DFT results

indium gallium aluminum antimonide In3Ga4AlSb8 in #8, neutral gallium vacancy (site 1 of 4), 48 atoms per supercell by PBEsol (remark: doubtful: the moment doesn't fit the electron count, so bands are partly filled on this k-mesh) -> total magnetization of the cell 0.605 μ_B, largest local spin magnetic moment μ_spin 0.062 μ_B